formula	symmetry	theory	result
Li2YNpS4	P2/m	r2SCAN meta-GGA	electron band mass 0.57 m0
Sr2ZnNbO6	P2_1/c	r2SCAN meta-GGA	Zn 3d electron count per atom (filled states) 9.8; normalized first moment of the occupied Zn 3d projected density of states about EF -4.92 eV; Nb 4d electron count per atom (filled states) 2.6; normalized first moment of the occupied Nb 4d projected density of states about EF -3.49 eV; O 2p electron count per atom (filled states) 5.1; normalized first moment of the occupied O 2p projected density of states about EF -1.97 eV
Gd2Cu(SO4)2(TeO3)2	P-1	r2SCAN+U	average partial charge on gadolinium by Bader partitioning 2.29 e; average partial charge on copper by Bader partitioning 1.27 e; average partial charge on tellurium by Bader partitioning 2.43 e; average partial charge on sulfur by Bader partitioning 4.08 e; average partial charge on oxygen by Bader partitioning -1.35 e
CoCO3	Pnma	r2SCAN+U	C11 158 GPa; C12 79.9 GPa; C13 101 GPa; C22 218 GPa; C23 114 GPa; C33 193 GPa
La6CoGa3	P2_1/c	r2SCAN meta-GGA	NN La–Co separation 2.53 Å; NN La–Ga separation 2.98 Å
KSb4F13	I4/m	HSE06 hybrid DFT	calculated electronic band gap 6.02 eV
RbCrP2Se2S5	C2	r2SCAN+rVV10	ΔEf -0.67 eV atom⁻¹
Cu3Mo2O8(OH)2	P-1	r2SCAN meta-GGA	hole mass 17° off the (010) normal 8.5 m0; m*h (17° off [10−1]) 15 m0